transition-state theory on r2SCAN+rVV10 (no better than guessing on published processes) predicts that the initial uptake of methoxo(methyl)bis(methylcyclopentadienyl)hafnium with no inhibitor on amorphous Si3N4 with 4.3 NH2 and 4.3 NH per nm² versus amorphous SiO2 with 4.1 OH per nm² (precursor at 10 Pa) (remark: this method missed its lab check on sticking probabilities; first steps on ideal surfaces, not a film's selectivity; one patch of a glass that a learned potential made; the reference surface relaxed to a lower form; the slab has a lower form; this approach missed its lab check on selectivity) has a decadic logarithm of the uptake rate ratio r(Si3N4)/r(SiO2) at 150 °C of -8.4, a decadic logarithm of the uptake rate ratio r(Si3N4)/r(SiO2) at 250 °C of -7.8 and a decadic logarithm of the uptake rate ratio r(Si3N4)/r(SiO2) at 350 °C of -6.8.